First-principles data

formula & symmetry & theory & result \\
\hline
NaCePdSe3 & P21/m, No. 11 & r²SCAN+rVV10 & plasma frequency 1.53 eV; rms Fermi velocity 2.76 ×10⁵ m/s; resistivity times mean free path 62.5 ×10⁻¹⁶ Ω m²; lowest plasma frequency 0.38 eV; highest plasma frequency 2.59 eV; resistivity times mean free path along best axis 22.9 ×10⁻¹⁶ Ω m² \\
Y2Sc3Ru2 & C2/m, No. 12 & r2SCAN meta-GGA & plasma frequency 2.39 eV; rms Fermi velocity 2.28 ×10⁵ m/s; resistivity times mean free path 21.2 ×10⁻¹⁶ Ω m²; lowest plasma frequency 1.97 eV; highest plasma frequency 2.63 eV; resistivity times mean free path along best axis 18.5 ×10⁻¹⁶ Ω m² \\
SrIn5Ga2 & Immm, No. 71 & r2SCAN meta-GGA & plasma frequency 5.52 eV; rms Fermi velocity 9.70 ×10⁵ m/s; resistivity times mean free path 16.8 ×10⁻¹⁶ Ω m²; lowest plasma frequency 3.81 eV; highest plasma frequency 6.89 eV; resistivity times mean free path along best axis 11.7 ×10⁻¹⁶ Ω m² \\
Eu3InO & Pm-3m, No. 221 & r²SCAN+rVV10 & plasma frequency 2.71 eV; rms Fermi velocity 1.86 ×10⁵ m/s; resistivity times mean free path 19.6 ×10⁻¹⁶ Ω m²; spin polarisation of current -79 % \\